crystal; space group; case; functional; result
K2AlF6; P-3m1; at 15 GPa; r²SCAN; "D(E) averaged from about 0.2 eV below to about 0.2 eV above EF 1.227 states/eV per atom; Voigt–Reuss–Hill shear modulus 32.22 GPa; E_VRH 88.28 GPa; elastic tensor component C11 160.8 GPa; elastic tensor component C12 93.05 GPa; elastic tensor component C13 91.28 GPa"
face-centered cubic Ar; -; -; r2SCAN+D3(BJ); cell volume per atom 37.1 Å³/atom
Ni3Ga2Se2; R-3m; -; rev-vdW-DF2; formation energy -0.29 eV/atom
YB2C; Pmma; lattice fixed to that of UB2C; HSE; calculated electronic band gap 0.00 eV
HfZrTaS6; -; sheet, +1.2% biaxial strain in its plane; HSE; calculated electronic band gap 0.00 eV
Cd2LaInSi; I4mm; -; optB86b-vdW; D(E) averaged from about 0.2 eV below to about 0.2 eV above EF 0.573 states/eV per atom
Sr2PbSnO; P4/mmm; -; HSE; calculated electronic band gap 0.00 eV
Ba2TiO2S2; P2_1/m; -; r²SCAN; cell volume per atom 23.7 Å³/atom